Calculated properties

At the MS-PBEl level, the MgHfSn<sub>2</sub>(10-10) surface in R-3m, rhombohedral (t<sub>film</sub> = 5.7 Å) (remark: doubtful: it includes the strain energy of another functional's geometry) shows a surface energy of 0.9 J/m2.

At the DFT (r2SCAN) level, Ti3NbRu4 in P4/mmm shows a density of states within about 0.2 eV of the Fermi level of 0.404 states/eV per atom.

According to MS-B86bl, a neutral Y vacancy in YScGa2N4 in P2/m (32-atom cell, from the pure elements) (remark: doubtful: it includes the strain energy of another functional's geometry) has a formation energy of 7.4 eV.

According to DFT-PBEsol, Ba<sub>2</sub>AuSe in Cmcm, orthorhombic (remark: without LO-TO splitting) has a highest zone-center phonon of 130 cm-1.